DFT results

4H-carborundum, pair made of Al incorporated on the Si sublattice and a C vacancy, 4H polytype, charge 0, spin 1/2, on the hexagonal site of C and the quasi-cubic site of Si, about Cs symmetry, nucleus: Si with 4 C at 1.88 Å, 3.01 Å from the atom with the most spin | DD-PBE0 on HSE06 geometries (remark: the isotropic part lacks core polarization) | A_iso(²⁹Si): -26.9 MHz | silicon-29 dipolar hyperfine coupling constant (A∥ − A_iso)/2: -2.61 MHz
diamond cubic elemental silicon (Fd-3m), substitutional N dopant, charge 0, spin 1/2, about C3v symmetry, nucleus: Si with 3 Si at 2.32 Å, with the most spin | r2SCAN on HSE06 geometries (remark: the isotropic part lacks core polarization) | A_iso(²⁹Si): -257 MHz | silicon-29 dipolar hyperfine coupling constant (A∥ − A_iso)/2: -59.5 MHz
zinc-blende SiGe (F-43m), P on Si's site next to a vacancy of Si, an ordered alloy, charge 0, spin 1/2, about C1 symmetry, nucleus: Si with 4 Ge at 2.40 to 2.41 Å, 2.4 Å from the atom with the most spin | r2SCAN on HSE06 geometries (remark: the ground state is unsure; the isotropic part lacks core polarization) | A_iso(²⁹Si): -12.1 MHz | silicon-29 dipolar hyperfine coupling constant (A∥ − A_iso)/2: -4.33 MHz
Si2N2O (Cmc21), O on N's site next to a vacancy of Si, charge -2, spin 1/2, about C1 symmetry, nucleus: Si with 3 N at 1.64 to 1.77 Å and 1 O at 1.65 Å, 3.08 Å from the atom with the most spin | hybrid DFT (HSE06) (remark: the isotropic part lacks core polarization) | A_iso(²⁹Si): 10.3 MHz | silicon-29 dipolar hyperfine coupling constant (A∥ − A_iso)/2: 0.51 MHz
alpha-quartz SiO2 (P3221), As on Si's site next to interstitial O, charge 0, spin 1/2, about C1 symmetry, nucleus: Si with 4 O at 1.61 to 1.62 Å, 3.02 Å from the atom with the most spin | r2SCAN on HSE06 geometries (remark: the isotropic part lacks core polarization) | A_iso(²⁹Si): 0.13 MHz | silicon-29 dipolar hyperfine coupling constant (A∥ − A_iso)/2: -0.45 MHz
zircon-type ZrSiO4, Zr vacancy, charge -3, spin 1/2, about Cs symmetry, nucleus: Si with 4 O at 1.58 to 1.66 Å, 3.24 Å from the atom with the most spin | hybrid DFT (HSE06) (remark: this charge is never the stable one; the state is in doubt; the isotropic part lacks core polarization) | A_iso(²⁹Si): 0.65 MHz | silicon-29 dipolar hyperfine coupling constant (A∥ − A_iso)/2: -0.35 MHz
β-trisilicon tetranitride, pair made of Si on the N site and H at an interstitial site, charge +1, spin 1/2, on the N site with 3 Si at a mean 1.74 Å, about Cs symmetry, nucleus: Si with 3 N at 1.72 to 1.75 Å and 1 Si at 2.19 Å, 2.19 Å from the atom with the most spin, mean of 2 alike | r2SCAN on HSE06 geometries (remark: this charge is never the stable one; the isotropic part lacks core polarization) | A_iso(²⁹Si): -23.0 MHz | silicon-29 dipolar hyperfine coupling constant (A∥ − A_iso)/2: -4.24 MHz